Simulation summary

r²SCAN+rVV10 predicts that Pca2₁ Hf₀.₅Zr₀.₅O₂ with 6.25% Y on cation sites and 3.12% F on anion sites (stress-free, one quasi-random Hf15Zr15Y2O62F2 cell) has a mass density of 8.045 g/cc and an effective phonon frequency of the polar modes of 306 cm⁻¹.
optB86b-vdW gives a 5-layer stack of WS2 in AbA CaC AbA CaC AcA stacking (sites lettered from the bottom, anions in capitals) (remark: not checked against measurements) a Δz between the facing atomic planes of layers 1 and 2 (bottom layer = 1) of 3.068 Å, a Δz between the facing atomic planes of layers 2 and 3 (bottom layer = 1) of 3.066 Å, a Δz between the facing atomic planes of layers 3 and 4 (bottom layer = 1) of 3.066 Å and a Δz between the facing atomic planes of layers 4 and 5 (bottom layer = 1) of 3.076 Å.
rev-vdW-DF2 predicts that an ordered monolayer of the carboxylic acid C13H10O2 (R-COOH → RCOO* + ½ H2, R = biphenyl-4-yl) on unmodified copper (111) (4.55 molecules per nm², 2 per cell) (remark: this kind of calculation missed its lab check) has a monolayer thickness d between the uppermost atoms of the uncoated substrate and of the molecules, neglecting H of 11.2 Å.
r²SCAN with HSE06 band edges gives a Co_{Cu} center in cuprite (red copper oxide) (remark: this method missed its lab check on levels) an E_ZPL (electron capture, initial charge +1) of 1.24 eV, a lattice relaxation energy for electron capture by the +1 charge state of 0.06 eV and a PL band width W(300 K) for electron capture by the +1 state of 0.13 eV.
r2SCAN meta-GGA predicts that the 11 O atoms (those within 4 Å of the defect) at an O vacancy (charge +2; the missing O was bonded to 3 In and 1 Ga; nearest metals In at 2.2 Å, In at 2.3 Å, In at 2.4 Å, Ga at 2.4 Å and In at 3.1 Å) in a-In–Ga–Zn–O with cation ratio In:Ga:Zn = 4:1:1 (remark: not checked against measurements; a learned potential made the glass; without the cell's charged background, about 0.2 eV higher per unit of positive charge) has an average initial-state O 1s core-level binding energy shift relative to the same atoms in the defect-free structure of 0.52 eV.
ωB97M-V//ωB97X-D3(BJ) predicts that the gas-phase ligand-exchange reaction AlF₃ + AlI₃ → AlF₂I + AlFI₂ (remark: not checked against measurements) has a ΔH_rxn at 298 K of 0.8 kJ mol⁻¹, a reaction Gibbs free energy (T = 100 °C, p = 1 bar) of -8.4 kJ mol⁻¹, a reaction Gibbs free energy (T = 200 °C, p = 1 bar) of -11.3 kJ mol⁻¹, a reaction Gibbs free energy (T = 300 °C, p = 1 bar) of -14.3 kJ mol⁻¹ and a reaction Gibbs free energy (T = 400 °C, p = 1 bar) of -17.3 kJ mol⁻¹.
PBEsol (partly with r²SCAN force constants) + T-matrix and Boltzmann transport predicts that Er on In's site in ZnInGaO4 (R3m) (ordered model, neutral, 1e20 defects/cm³) (remark: the same calculation in r2SCAN missed its lab check; the real, disordered material conducts heat much less well) has a mean phonon-defect scattering rate at 0.5 THz (force-constant perturbation only) of 0.0016 ns⁻¹, a mean phonon-defect scattering rate at 1 THz (force-constant perturbation only) of 0.023 ns⁻¹, a mean phonon-defect scattering rate at 1.5 THz (force-constant perturbation only) of 0.11 ns⁻¹, a mean phonon-defect scattering rate at 2 THz (force-constant perturbation only) of 1.1 ns⁻¹, a mean phonon-defect scattering rate at 3 THz (force-constant perturbation only) of 8.2 ns⁻¹ and a mean phonon-defect scattering rate at 4 THz (force-constant perturbation only) of 14 ns⁻¹.
rev-vdW-DF2 gives Cu(acac)2 adsorbed on Al-terminated θ-CuAl2(001) precovered with 1.1 acac per nm² (1.83 nm² cell, acac: acetylacetonate) (remark: it may split as it lands) a longest intra-adsorbate Cu-O bond length of 2.18 Å.
LAK on r²SCAN geometries predicts that an O atom (bonded to 3 Ga; 3.01 Å from the defect) at interstitial H (charge -1; as H on metal; nearest metals Ga at 1.6 Å, Ga at 2.4 Å, Ga at 2.6 Å, Ga at 2.9 Å and Ga at 2.9 Å) in Ga₂O₃ (amorphous) (remark: such values missed their lab check; a learned potential made the glass; the structure isn't a minimum in HSE06; usually not the lowest form at this charge) has a ¹⁷O quadrupolar coupling constant C_Q of 5.42 MHz.
RPBE//rev-vdW-DF2 gives the surface reaction Mo(C₆H₆)₂_ads → Mo(C₆H₆)_ads + C₆H₆_ads on tetragonal MoSi₂(112), Si termination (remark: the path may rise further; only an estimate, as no saddle converged; the reactant is unbound in this method, so this means little) a barrier height from the adsorbed reactant to the transition state of 2.03 eV.
r2SCAN meta-GGA gives the Oᵢ-P_{Ge} associate in α-germanium (at the measured lattice, charge +1) a Bader effective charge of an individual Ge atom at a distance of 2.5 Å from the defect center of 0.16 e, a Bader effective charge of an individual Ge atom at a distance of 2.6 Å from the defect center of 0.50 e, a Bader effective charge of an individual Ge atom at a distance of 2.7 Å from the defect center of 0.12 e, a Bader effective charge of an individual Ge atom at a distance of 2.8 Å from the defect center of 0.12 e, a Bader effective charge of an individual Ge atom at a distance of 3.7 Å from the defect center of 0.01 e and an average Bader charge of 3 Ge atoms 3.8 Å from the defect center of 0.00 e.
r²SCAN + Landauer transport predicts that S substituting for Al at the Σ11 (113)[1-10] symmetric tilt grain boundary in L12 Al3Sc (0.9 solute atoms per nm²) (remark: this method missed its lab check on pure metals' clean boundaries; may not be converged) has a solute contribution to the specific grain boundary resistance of 0.060 fΩ m², an area-normalized resistance of 1.80 fΩ m², a mean probability of electron backscattering at the interface of 50.7 % and a G/A (Landauer) of 0.2820 ×10¹⁵ S/m².
ωB97M-V//ωB97X-D3(BJ) gives gaseous GaMe(AsH3) (name: (arsine)(methyl)gallium) (remark: more diffuse functions might bind the anion more; the ion is at best metastable) a weight of Ga-centered 4p orbitals in the relaxed anion's excess-electron orbital of 73 %, a weight of H-centered 1s orbitals in the relaxed anion's excess-electron orbital of 13 %, a weight of As-centered 4p orbitals in the relaxed anion's excess-electron orbital of 8 %, a fraction of the relaxed anion's excess-electron orbital outside the occupied free-atom shells of 6 % and a r.m.s. radius of the attached electron's orbital in the geometry-optimised anion of 2.7 Å.
PBE0-D3(BJ)/SMD//B3LYP-D4 gives the aqueous cleavage of the Ga-O bond of Ga(OH)F(H2O)-OGa(OH)2(H2O) (a cluster model of Ga2O3) by F⁻ (3 further explicit waters, etchant at 1 mol/L, a path on which the metal first binds the new group) (remark: this method missed its lab check; includes the metal's uptake of water; the metal may hold too few waters; forms with a further bridge, which can be much lower, were left out) a reactant-complex free energy at 25 °C, referenced to the free reactants of -8.7 kJ mol⁻¹, a Gibbs free energy of the first transition state (Ga-F bond formation and H transfer) relative to the separated reactants at 25 °C of 1.3 kJ mol⁻¹, a relative free energy of the pre-cleavage intermediate carrying a new non-aqua ligand on the metal (25 °C, sum of isolated reactants set to zero) of -15.2 kJ mol⁻¹, a relative free energy of TS2 at 25 °C (Ga-O cleavage, separated reactants taken as zero) of 4.6 kJ mol⁻¹ and a Gibbs free energy change from the separated reactants to the product complex at 25 °C of -14.0 kJ mol⁻¹.
transition-state theory on ωB97M-V//r²SCAN+rVV10 predicts that trimethylaluminium adsorbed on a full inhibitor layer of acetic acid (bound by AcOH + OH* → C2H3O2* + H2O; 3.4 per nm²), less one molecule per cell, on a-SiO₂ slab with 4.1 surface OH per nm² (1.45 nm² cell, gas at 10 Pa) (remark: not checked against measurements; one patch of a glass that a learned potential made; the slab has a lower form; with estimated vibrations) has a log10 of the equilibrium fractional coverage of the molecular (non-dissociated) precursor state at 250 °C, ignoring its reactions of -3.7.
TASK gives a near-interface Si dangling-bond defect backed by one N and two C at nitrided SiO<sub>2</sub> on 4H-SiC(11-20) (0.7 Å into the 4H-SiC from interface 1) (remark: one site in one model; shallow levels aren't counted) a trap charge state in equilibrium with EF at Ev of 4H-SiC of 1 e and an equilibrium defect charge with EF aligned to the bottom of the conduction band of 4H-SiC of -1 e.
harmonic transition-state theory on RPBE//rev-vdW-DF2 predicts that CH₃C(C)(CH₃)NH₂* dissociation into CH₃C(C)CH₃* and NH₂* on Ru(0001) has a 200 °C forward rate constant, log10(k/s⁻¹) of 3.1, a 300 °C forward rate constant, log10(k/s⁻¹) of 4.9, a 400 °C forward rate constant, log10(k/s⁻¹) of 6.2 and a log10 of the backward rate constant in site⁻¹ s⁻¹ at 300 °C and unit coverages of 0.8.
B3LYP-D4/C-PCM gives the first transition state for cleavage of the Ge–Si bond in the SiGe cluster model Ge(SiH₃)(OH)₂-SiH₃ by HF₂⁻ in aqueous solution (3 further explicit waters, etchant at 1 mol/L, associative path; at this point: Ge-F forms) a distance between the central Ge and the leaving Si of 2.405 Å, a magnitude of the imaginary frequency ν‡ of 57 cm⁻¹, an internuclear distance of the nascent Ge–F bond of 2.934 Å and an angle between the incoming and leaving groups at the reaction center of 76 deg.
HSE06 hybrid DFT predicts that the v_{O}-Si_{Hf} associate in monoclinic hafnium(IV) oxide (in its lowest form at each charge) (remark: not checked against measurements) has a relaxation volume in charge state -1 with the Fermi level at the valence band maximum of 3.1 Å3 and a relaxation volume (charge state -1, electron reservoir at the CBM) of 3.1 Å3.
one-shot HSE06 on r²SCAN+rVV10 orbitals and geometries gives a substrate-free HfO₂ film 6 cation layers thick, cut parallel to the (101) plane of the tetragonal P42/nmc crystal (indexed on a 3.6 × 3.6 × 5.2 Å cell, bare, doped with 1 Zr for Hf per 45 Å² cell, dopants in the outermost cation layer) (remark: not checked against measurements; the doped film is only metastable) a solution energy (taking up monoclinic ZrO2 and giving off monoclinic HfO2) of -0.148 eV per Zr.
DFT (PBEsol) gives polar orthorhombic (Pca21) HfO2 with Ba on 6.25% of the cation sites and compensating vacancies on 3.12% of the O sites (stress-free, one quasi-random Hf30Ba2O62 cell, uniform polarization reversal with oxygen crossing the cation planes, through Pbcm) (remark: the same calculation in r2SCAN+rVV10 missed its lab check; real films switch at far lower fields) a homogeneous-switching coercive field from the path's steepest slope, forward of 17.7 MV/cm and an intrinsic coercive field for backward switching, from the steepest slope of the energy path of 17.7 MV/cm.
transition-state theory on rev-vdW-DF2//r²SCAN+rVV10 gives the reaction [C5H14NSi]* + GaCl3 → Cl* + [C5H14NSi]GaCl2* at a full inhibitor layer of (dimethylamino)trimethylsilane (bound by SiMe3(NMe2) → SiC5H14N* + ½ H2; 2.0 per nm²) on bare Mo(110) slab (1.54 nm² cell, gas at 10 Pa) (remark: not checked against measurements; an upper limit; other bonds change too; with estimated vibrations) a log10 of the net rate per site in s⁻¹ at 150 °C, ignoring competing reactions of 4.3, a log10 of the net rate per site in s⁻¹ at 250 °C, ignoring competing reactions of 4.2 and a log10 of the net rate per site in s⁻¹ at 350 °C, ignoring competing reactions of 4.2.
optB88-vdW//rev-vdW-DF2 gives the reaction of adsorbed Al(N(CH₃)₂)2 with adsorbed RhF₆ to give adsorbed Al(N(CH₃)₂)2F and RhF₅ on the Al/Rh-terminated (110) surface of RhAl (remark: this method puts whole depositions too far uphill) a reaction energy with each species adsorbed separately of -4.34 eV.
r²SCAN-D4/SMD//B3LYP-D4 with no outer waters predicts that the aqueous equilibrium [Fe(H2O)6]²⁺ + C6H4O2²⁻ ⇌ [Fe(C6H4O2)(H2O)4] + 2 H2O (ligand, in any protonation state: catecholate) (remark: the same calculation in ωB97M-V/SMD missed its lab check; the method's mean absolute error on like measurements is 8.8 log units) has a log10 of the complex formation constant at 25 °C of 25.0.